We ran r2SCAN meta-GGA on CoSc₅ (C2/m) and found that its second-order elastic constant C46 is -7.7 GPa.